DFT results

Within HSE, Si on Al's site next to interstitial N in wurtzite AlN [P63mc] (charge -1, spin 1/2, about C1 symmetry, nucleus: Al with 4 N at 1.89 to 1.93 Å, 2.7 Å from the atom with the most spin) (remark: this charge is never the stable one; the isotropic part lacks core polarization) is found to have a smallest-magnitude principal component of A(²⁷Al) of 7.75 MHz, a principal ²⁷Al hyperfine coupling of second-largest magnitude of -11.1 MHz and a principal ²⁷Al hyperfine coupling of largest magnitude of -11.2 MHz.